r2SCAN gives Ti3Nb2Sb (P-3) a magnetic moment per atom of 0.0 μB/atom. r²SCAN+rVV10 gives Ga2MoSe6 (No. 1) a magnetic moment per atom of 0.0 μB/atom. r2SCAN gives LaMn4Al8 (No. 139) a magnetic moment per atom of 0.0 μB/atom. r2SCAN predicts that Mn7Co11C2 (No. 84) has a magnetic moment per atom of 2.0 μB/atom. r2SCAN gives Sc2MoN4 (No. 51) a magnetic moment per atom of 0.0 μB/atom. r2SCAN gives Co4Ge5 (No. 62) a magnetic moment per atom of 0.0 μB/atom. r2SCAN gives NaAg2Cu2Fe5Se10 (P222) a magnetic moment per atom of 0.0 μB/atom. r2SCAN predicts that Ru3Ge (P63/mmc) has a magnetic moment per atom of 0.5 μB/atom. r²SCAN+U predicts that LiWO3 (Pnma) has a magnetic moment per atom of 0.0 μB/atom. r2SCAN predicts that Fe9Be9AlSi8 (No. 107) has a magnetic moment per atom of 0.0 μB/atom. r²SCAN+rVV10 predicts that ScCr2As2 (No. 139) has a magnetic moment per atom of 0.0 μB/atom. r2SCAN gives HfFeNi4 (No. 216) a magnetic moment per atom of 0.7 μB/atom. r²SCAN+rVV10 gives Co2NbTe6 (No. 160) (remark: the magnetic order is undecided) a magnetic moment per atom of 0.1 μB/atom. r²SCAN+rVV10 predicts that Ti5As2 (P21/m) has a magnetic moment per atom of 0.0 μB/atom. r²SCAN+U gives CrReO4 (P-1) a magnetic moment per atom of 0.0 μB/atom. r²SCAN+rVV10 gives Cu2CdSnTe3Se (No. 8) a magnetic moment per atom of 0.0 μB/atom. r2SCAN gives Fe2NiPt (No. 123) a magnetic moment per atom of 1.8 μB/atom. r2SCAN gives Co14Ni (P42/mnm) a magnetic moment per atom of 1.8 μB/atom. r2SCAN predicts that NiGe4 (No. 152) has a magnetic moment per atom of 0.0 μB/atom. r2SCAN predicts that Zr4TaNbN6 (No. 187) has a magnetic moment per atom of 0.0 μB/atom. r²SCAN+rVV10 gives Y3RuSb4 (No. 57) a magnetic moment per atom of 0.0 μB/atom. r2SCAN predicts that Mn11W3N14 (No. 5) has a magnetic moment per atom of 0.0 μB/atom. r²SCAN+rVV10 gives BiSc3Te6 (No. 10) a magnetic moment per atom of 0.0 μB/atom. r²SCAN+rVV10 gives AlGeBi (No. 10) a magnetic moment per atom of 0.0 μB/atom. r2SCAN predicts that FeGa2Sn (No. 82) (remark: the magnetic order is undecided) has a magnetic moment per atom of 0.6 μB/atom. r2SCAN predicts that TlGeSe3 (P31) has a magnetic moment per atom of 0.0 μB/atom. HSE06 predicts that Rb2CoO3 (No. 64) has a magnetic moment per atom of 0.0 μB/atom. r²SCAN+rVV10 gives Al5Sb4P (No. 4) a magnetic moment per atom of 0.0 μB/atom. r²SCAN+rVV10 gives MgC (No. 123) a magnetic moment per atom of 0.0 μB/atom. r2SCAN predicts that BaNi2Fe2N4 (No. 6) has a magnetic moment per atom of 0.4 μB/atom. r²SCAN+U gives ZnMn3O4 (No. 25) a magnetic moment per atom of 0.0 μB/atom. r2SCAN predicts that Y2FeNi (No. 109) has a magnetic moment per atom of 0.0 μB/atom.